First-principles data

formula	case	method	remark	⁷¹Ga quadrupole coupling C_Q (eQV_zz/h) [MHz]	asymmetry parameter η of the electric field gradient tensor
low-density non-crystalline InGaZnO4 (mass density 5.24 g/cm³)	Ga atom (with a share of the trapped electrons; neighbours O at 1.84, 1.91 and 1.91 Å; nearest metal In at 2.67 Å; 1.42 Å from the defect) at an O vacancy (charge 0; the missing O was bonded to 1 In, 1 Ga and 1 Zn; nearest metals In at 1.4 Å, Ga at 1.4 Å, Zn at 2.6 Å, Zn at 3.4 Å and Zn at 3.5 Å)	HSE06 on r²SCAN geometries	such values missed their lab check; a learned potential made the glass	-17.9	0.63